DFT results

PBE0-D3(BJ)/SMD//B3LYP-D4 predicts that the aqueous cleavage of the Si-P bond of SiH2(OH)-PH2 (a cluster model of phosphorus-doped silicon) by F⁻ with NH4⁺ (associative reaction path, 1 M etchant as a preformed complex, 3 added explicit waters) (remark: this method missed its lab check) has a Gibbs energy of the reactant complex relative to the separated reactants (25 °C) of 13.7 kJ/mol, a Gibbs energy of the first transition state relative to the separated reactants (Si-F forms, 25 °C) of 40.7 kJ/mol, a Gibbs energy of the first intermediate relative to the separated reactants (adduct, 25 °C) of 29.4 kJ/mol, a Gibbs energy of the second transition state relative to the separated reactants (Si-P breaks, 25 °C) of 45.3 kJ/mol, a Gibbs energy of the second intermediate relative to the separated reactants (with the bond broken and a new group on the center, 25 °C) of 26.8 kJ/mol and a Gibbs energy of the product complex relative to the separated reactants (25 °C) of -38.0 kJ/mol.